When Zn3Ge2Te5 [R3m, #160] is calculated with HSE06, the calculated direct band gap is 1.60 eV and the bandgap calculated with spin–orbit coupling (SOC) is 1.36 eV.
We ran r²SCAN+rVV10 on InSb2Se4Cl [C2/m, #12] and found that its shear elastic modulus is 16 GPa and its Young's modulus (Y) is 41 GPa.
When SrGe2O5 [P-1, #2] is calculated with r2SCAN, the volume is 12.0 Å³/atom.
When Ca8Cr3RhV4O24 [P-1, #2] is calculated with r2SCAN, the ρ is 4.55 g/cm³, the energy relative to competing phases is 42 meV/atom and the cohesive energy (E_coh) is 5.80 eV atom⁻¹.